Calculated properties

At the transition-state theory on r2SCAN+rVV10 level, Mo(CO)6 adsorbed on (111) face of TiN with a complete fluorine adlayer in the bulk-continuation nitrogen sites (0.93 nm² cell) (remark: not checked against measurements) shows a log10 of the rate constant of molecular desorption in s⁻¹ (150 °C) of 12.9.
According to r2SCAN + transition-state theory with a kT/h prefactor, oxygen vacancy near the a-SiO2/a-InGaZnO4 interface (model 2) (2.3 Å into the amorphous InGaZnO4 from interface 1, total charge 0, reaction: the O vacancy + H2 → 2 H on its cations) (remark: one path at one site in one model; not checked against measurements) has a log10 of the zero-point-corrected forward rate per second (at 125 °C) of 3.0, a log10 of the zero-point-corrected forward rate per second (at 400 °C) of 7.3, a log10 of the zero-point-corrected reverse rate per second (at 125 °C) of -7.0 and a log10 of the zero-point-corrected reverse rate per second (at 400 °C) of 1.3.
At the r²SCAN level, Pb replacing Si (Pb_Si) in 4H-SiC (4H polytype, hexagonal (h) Si site, neutral) shows a distance from Pb to C (the 4 nearest C) of 2.15 Å and a stretching force constant between Pb and C (the 4 nearest C) of 11.7 eV/Å².
At the rev-vdW-DF2 level, CH3C(CH2)CH3(ads) → CH3C(CH)CH3(ads) + H(ads) on the Ru(10-15) surface (remark: not checked against measurements) shows a reaction energy (each species adsorbed separately) of -0.08 eV.
According to optB88-vdW//r2SCAN+rVV10, the reaction N-H* + Ru(EtCp)2 → N-Ru(EtCp)* + EtCpH (Ru(EtCp)2 = bis(ethylcyclopentadienyl)ruthenium) at a full inhibitor layer of dichlorodimethylsilane (bound by SiMe2Cl2 + H* → SiC2H6Cl* + HCl; 2.6 per nm²) on a-Si3N4 surface bearing 4.3 NH2 groups and 4.3 NH groups per nm² (1.16 nm² cell) (remark: not checked against measurements; its edge-sharing tetrahedra may be unusually reactive; one patch of a glass that a learned potential made; the separated products may be too high; the slab has a lower form) has a reaction energy (from the separated reactants to the separated products) of 1.94 eV.
At the r2SCAN+rVV10 level, the reaction RuCpEt(CO)2 → Ru(C5H5)Et(CO)* + CO (RuCpEt(CO)2 = dicarbonyl(cyclopentadienyl)(ethyl)ruthenium) on native copper oxide modeled as Cu2O(100) with 5.6 bridging OH nm⁻² (1.43 nm² cell) shows a Bader charge of the reacting O atom at the transition state of -1.17 e, a Bader charge of the reacting Ru atom at the transition state of 0.81 e and a Bader charge of the reacting C atom at the transition state of 1.03 e.
At the r²SCAN level, D022 Al3Ti [I4/mmm, no. 139] (D022 structure) (remark: not checked against measurements) shows a product ρλ of resistivity and mean free path (constant mean free path, along a) of 14.0 ×10⁻¹⁶ Ω m², a product ρλ of resistivity and mean free path (constant mean free path, along c) of 15.1 ×10⁻¹⁶ Ω m² and a product ρλ of resistivity and mean free path (constant mean free path, averaged over directions) of 14.3 ×10⁻¹⁶ Ω m².
According to rev-vdW-DF2, solid Rh(hfac)3 (molecular crystal, space group P21/c, 4 formula units per primitive cell, hypothetical packing copied from the Cr analogue) has a mean Rh-O bond length of 1.998 Å, a shortest intermolecular F-C contact of 2.98 Å, a shortest intermolecular F-F contact of 2.74 Å, a shortest intermolecular F-H contact of 2.53 Å and a shortest intermolecular Rh-F contact of 3.97 Å.
According to PBE0-D3(BJ)//ωB97X-D3(BJ), Cl atom loss from gaseous SiFClI2 to form SiFI2 (remark: not checked against measurements) has a bond dissociation energy at 0 K of 4.42 eV.
According to HSE06 on r2SCAN geometries, an O atom (bonded to 2 In and 1 Zn; to 2 In and 2 Zn without the defect; 2.97 Å from the defect) at interstitial H (charge +1; as a hydroxyl; nearest metals Zn at 2.6 Å, In at 2.7 Å, In at 2.8 Å, Ga at 3.2 Å and Ga at 3.2 Å) in low-density non-crystalline InGaZnO4 (mass density 5.53 g/cm³) (remark: such values missed their lab check; a learned potential made the glass; includes a lasting rearrangement of the glass) has a quadrupole coupling C_Q of ¹⁷O of -5.05 MHz.
At the LAK on r2SCAN geometries level, an O atom (neighbours Ga at 1.85 Å (which has 4 O), Ga at 1.89 Å (4 O), In at 2.40 Å (6 O); 2.05 Å from the defect) at an O vacancy (charge +1; the missing O was bonded to 1 In, 1 Ga and 1 Zn; nearest metals Zn at 1.7 Å, Ga at 2.0 Å, In at 2.2 Å, Ga at 2.8 Å and Zn at 3.5 Å) in amorphous In-Ga-Zn oxide (In:Ga:Zn = 2:1:1) (remark: a learned potential made the glass; it may ionize in a larger cell; this form is never the stable one in HSE06) shows a net s spin on the atom (in its PAW sphere) of 0.005 electrons and a net p spin on the atom (in its PAW sphere) of 0.048 electrons.
At the rev-vdW-DF2 level, the reaction O2* → 2 O* on Ir(111) precovered with 1.2 (MeCp) per nm² (1.61 nm² cell) (remark: not checked against measurements) shows a reaction energy (each species adsorbed separately) of -2.25 eV.
At the ωB97M-V//ωB97X-D3(BJ) level, the gas-phase dissociation TaMeCl3⁺ → TaMeCl2 + Cl⁺ (remark: not checked against measurements; a ground state's spin is unsure) shows a dissociation energy at 0 K of 10.74 eV.
At the r²SCAN level, S substituting for Al at the coincidence interface of Al-terminated θ-CuAl2(001) with Ti(0001) (substituting for Al 1.2 Å from the interface plane, towards the Ti, one solute atom per 1.08 nm², matched at 3:15 surface cells, rotated by 15°, Ti strained by 0.1% and -3.6%) (remark: not checked against measurements; an idealized interface, with no sites tried inside the Ti; the partner has distorted; the host has moments that may be an artifact; the interface was relaxed in a higher electronic state; an atom of the other material was displaced; the solute relaxes over 1 Å off that site) shows a segregation energy from a substitutional site in bulk CuAl2 (negative if bound) of -2.57 eV.
At the r2SCAN+rVV10 level, the short-circuited CoSi2/o-Hf0.5Zr0.5O2/CoSi2 heterostructure (polar Pca2_1 phase, Co-terminated electrodes, all layers (001)-oriented) (8 cation planes thick, ordered alloy, fluorite-type CoSi2 strained to fit the film, abrupt single-domain model, polarization counted from cubic fluorite, polarized from bottom to top, with one O vacancy in the outermost layer at the bottom interface, one per 53 Å², neutral cell, planes counted from the interface that the polarization points away from) (remark: not checked against measurements; the electrode is strained by up to 5.1%) shows a density of states at the Fermi level in cation plane 7 of 0.0071 per eV per cation and a density of states at the Fermi level in cation plane 8 of 0.12 per eV per cation.
At the optB88-vdW on rev-vdW-DF2 geometries level, an ordered monolayer of the phosphonic acid C2H7O3P (R-PO(OH)2 → RPO3H* + H*, R = ethyl, H* on a surface anion) on bare monoclinic HfO2(001) (remark: this kind of calculation missed its lab check; at one density or more, protons moved, so the layer isn't quite the equation's product; at one density or more, includes a rearrangement of the surface) shows a packing density with the lowest energy per molecule (out of 2.53 and 3.79) of 2.53 molecules/nm².
According to DD-PBE0 on HSE06 geometries, H at an interstitial site paired with a vacancy on the Al sublattice (H_i–V_Al) in sapphire (Al2O3) (charge 0, spin 1, about C1 symmetry, nucleus: O with 4 Al at 1.86 to 2.05 Å, 4.7 Å from the atom with the most spin) (remark: the ground state is unsure) has an isotropic ¹⁷O hyperfine coupling a of -16.8 MHz, an axial ¹⁷O hyperfine coupling b (A∥ = a + 2b) of -11.2 MHz, a quadrupole coupling eQVzz/h of ¹⁷O of 3.29 MHz and a net spin on the atom (in its Voronoi cell) of 0.127 electrons.
At the scalar-relativistic r2SCAN level, an isolated pair of neutral F and Al atoms (lowest electronic state found, the interaction energy over the bare nuclei's repulsion) (remark: not checked against measurements) shows a screening function (0.1 Å apart) of 0.525, a screening function (0.125 Å apart) of 0.461, a screening function (0.15 Å apart) of 0.409, a screening function (0.2 Å apart) of 0.329, a screening function (0.25 Å apart) of 0.265 and a screening function (0.3 Å apart) of 0.212.
At the r2SCAN+rVV10 level, Pca21-phase Hf0.5Zr0.5O2 with scandium on 6.25% of its cation sites, 1.56% of its O sites vacant to compensate and a further 3.12% vacant without compensation (stress-free, one quasi-random Hf15Zr15Sc2O61 cell, uniform polarization reversal with oxygen crossing the cation planes, through Pbcm) (remark: this method missed its lab check; real films switch at far lower fields) shows an intrinsic coercive field from the path's steepest slope (forward) of 15.4 MV/cm and an intrinsic coercive field from the path's steepest slope (backward) of 14.6 MV/cm.
According to PBEsol, MoSi2 [I4/mmm] (C11b structure, in shear on (010) along [100], other stresses relaxed) (remark: the same calculation in r2SCAN missed its lab check; in r2SCAN an instability sets in before the peak) has an ideal shear strength (first peak of the true stress) of 35.3 GPa.
At the LAK ΔSCF on r2SCAN geometries level, an N atom (bonded to 5 Ti at 2.07 to 2.18 Å; 2.7 Å from the defect's centre; in the electrode's outer plane) at Ti on Hf's site (2.6 Å into the amorphous HfO2 from the electrode's outer plane) in a stack of TiN(001)/a-HfO2/TiN(001) MIM structure with 5.2 added oxygen atoms per nm² (remark: atoms' shifts narrowly missed their lab check; one small model of the interface; the stack has a lower, rebuilt form) shows a core-level N 1s binding energy (from the Fermi level, calibrated to one measured line) of 396.40 eV and a core-level N 1s binding-energy shift (relative to the mean line inside the electrode without the defect) of -0.83 eV.
According to ωB97M-V//ωB97X-D3(BJ), the gas-phase dissociation ZnCl2(PMe3)⁺ (in loosely held pieces) → ZnCl2⁺ + PMe3 (remark: not checked against measurements) has a dissociation energy at 0 K of 4.23 eV.
At the ωB97X-D3(BJ) level, gaseous GaH(OMe) (name: hydrido(methoxo)gallium) shows a Hirshfeld charge on the Ga atom of 0.36 e, a Hirshfeld charge on the lone H on the central Ga of -0.10 e, a Hirshfeld charge on the methoxo ligand of -0.26 e, a Hirshfeld spin population on the Ga atom of 0.72, a Hirshfeld spin population on the lone H on the central Ga of 0.16 and a Hirshfeld spin population on the methoxo ligand of 0.11.
At the ωB97M-V/C-PCM//B3LYP-D4 level, the breaking of the Si–C bond in Si(CH2SiH3)2F-CH2SiH3 (model cluster for SiC or SiCO) by aqueous HF (3 further explicit waters, etchant at 1 mol/L, associative path) (remark: this method missed its lab check) shows a Gibbs energy of the reactant complex relative to the separated reactants (25 °C) of 35.5 kJ/mol, a Gibbs energy of the intermediate relative to the separated reactants (adduct, 25 °C) of 82.0 kJ/mol, a Gibbs energy of the second transition state relative to the separated reactants (Si-C breaks and 2 H transfers, 25 °C) of 171.9 kJ/mol and a Gibbs energy of the product complex relative to the separated reactants (25 °C) of -65.1 kJ/mol.